## Ir(111)-(2×2)-O (θ = 1/4, fcc sites), surface Ir atom (bonded to 12 Ir; 3.4 Å below the surface's top heavy atom; one of 16 alike)
RPBE ΔSCF on r2SCAN+rVV10 geometries results
Ir 4f7/2 binding energy (referenced to the Fermi level, calibrated to one measured line): 60.88 eV
Ir 4f7/2 BE shift from the substrate signal: 0.07 eV